Computed values

cubic perovskite CaRbF$_3$ / r2SCAN+rVV10 / net magnetization: 0.0 μB/atom